Computed values

β-Sr2SiO4 in P21/c by diffusion Monte Carlo on cohesion (with LDA's fixed nodes, against r2SCAN) -> DMC correction to E_coh -0.03 eV/atom
O3-NaScO₂ by diffusion Monte Carlo on cohesion (with LDA's fixed nodes, against r2SCAN) -> DMC correction to E_coh -0.01 eV/atom
NiIrO₄ in No. 65 by r2SCAN+DMFT at 600 K, paramagnetic -> instantaneous local moment (DFT+DMFT) 1.511 μB, long-time local moment from DMFT 0.98 μB, paramagnetic DMFT band gap 0.0 eV
V₃W₂ in No. 136 by DFT-r2SCAN -> formation energy 0.00 eV/atom
LiZnBO₃ in No. 9 by DFT-r2SCAN -> net magnetization 0.00 Bohr magnetons per atom
BaSnS2 in P21/c by r2SCAN+rVV10 -> formation energy -1.53 eV/atom
Fe3Sn in Pm-3m by DFT-r2SCAN -> rigidity modulus 66 GPa, modulus of elasticity 171 GPa
Si2Te in Cmcm by r2SCAN+rVV10 -> D_calc 3.93 g/cm^3, energy relative to competing phases 53 meV/atom, cohesion energy 4.05 eV/atom, density of states at the Fermi level 0.08 per eV per atom
Ca₃Al₂P₄ in No. 15 by DFT-r2SCAN -> rigidity modulus 39 GPa, modulus of elasticity 98 GPa
MnPt8 in I4/mmm by DFT-r2SCAN -> maximum local magnetic moment 4.06 μB, saturation magnetization 0.48 T, spin polarization ratio at the Fermi energy (absolute value) 12 %, E(lowest non-FM order) − E(FM) 14 meV per magnetic atom
HgMoO₄ in No. 15 by r2SCAN+U -> formation energy -1.49 eV/atom
HfMn₂ in No. 194 by DFT-r2SCAN -> net magnetization 0.00 Bohr magnetons per atom
CaCo₅As₃ in No. 63 by DFT-r2SCAN -> rigidity modulus 67 GPa, modulus of elasticity 171 GPa
MnFeB₂ in No. 38, (113)-oriented surface by DFT-r2SCAN -> γ_surf 2.73 J/m^2
CaAl₂Se₂S₂ in No. 66 by DFT-r2SCAN -> bulk elastic modulus 41 GPa
Ca₃LaSb₃ in No. 198 by r2SCAN+rVV10 -> computed band gap Eg 1.05 eV
NaGeSbO₅ in No. 15 by DFT-r2SCAN -> computed band gap Eg 3.03 eV
hexagonal Y₂O₂S in No. 164 by DFT-r2SCAN -> D_calc 4.89 g/cm^3, cohesion energy 6.89 eV/atom; vs experiment: density 4.9 g/cm³ (hexagonal)
LiMnIrH6 in F-43m by DFT-r2SCAN -> maximum local magnetic moment 4.25 μB, saturation magnetization 0.00 T, E(lowest non-FM order) − E(FM) -33 meV per magnetic atom
MnZn₂Ga in No. 123 by DFT-r2SCAN -> formation energy -0.13 eV/atom
Fe2Ni in P-3m1 by DFT-r2SCAN -> computed band gap Eg 0.00 eV
MgTi₄O₈ in No. 216, (111)-oriented surface by DFT-r2SCAN -> γ_surf 0.96 J/m^2
Mn₃CoRh₂As₃ in No. 38 by DFT-r2SCAN -> net magnetization 1.15 Bohr magnetons per atom
ZnBe3O4 in I-42m by DFT-r2SCAN -> mean atomic volume 7.9 Å³ per atom
Li₂CdGeS₄ in No. 82, (112)-oriented surface by DFT-r2SCAN -> γ_surf 0.58 J/m^2
alpha-LiAlH₄, (10-2)-oriented surface by DFT-r2SCAN -> γ_surf 0.22 J/m^2
antifluorite Sr₂Si by DFT-r2SCAN -> D_calc 3.05 g/cm^3, energy relative to competing phases 6 meV/atom, cohesion energy 3.21 eV/atom
TiSe in No. 62 by DFT-r2SCAN -> maximum local magnetic moment 0.22 μB, saturation magnetization 0.00 T, spin polarization ratio at the Fermi energy (absolute value) 0.00 %, E(lowest non-FM order) − E(FM) -5 meV per magnetic atom
SrH₂Cl₄ in No. 43 by AFQMC on cohesion (against r2SCAN+rVV10) -> AFQMC correction to E_coh -0.03 eV/atom
AgZn₂InTe₄ in No. 121 by DFT-HSE06 -> computed direct band gap 1.53 eV
CdGaSbS in Pmn21, (122) surface by r2SCAN+rVV10 -> γ_surf 0.60 J/m^2
SiClF₃ in No. 4, (101)-oriented surface by r2SCAN+rVV10 -> γ_surf 0.09 J/m^2